Computed values

Compound & Symmetry & Case & Method & Result \\
\hline
V$_2$Pt$_3$S$_4$Se$_6$ & P3m1 & +0.75% biaxial strain in the (0001) plane & PBEsol+DMFT & largest long-lived d-shell local moment in the paramagnetic state 1.468 μ_B; largest instantaneous d-electron local moment 2.129 μ_B; ratio of the quasiparticle effective mass to the band mass 2.324 \\
Ca$_2$MnI$_6$ & R$\bar{3}$ & - & PBEsol+DMFT & largest long-lived d-shell local moment in the paramagnetic state 4.876 μ_B; largest instantaneous d-electron local moment 4.888 μ_B \\
Pt$_2$NiCo$_3$ & C2/m & - & PBEsol+DMFT & largest long-lived d-shell local moment in the paramagnetic state 1.443 μ_B; largest instantaneous d-electron local moment 1.840 μ_B; ratio of the quasiparticle effective mass to the band mass 3.504 \\
Mn$_2$Co$_3$Ni$_5$ & P4/mmm & - & PBEsol+DMFT & largest long-lived d-shell local moment in the paramagnetic state 2.302 μ_B; largest instantaneous d-electron local moment 2.874 μ_B \\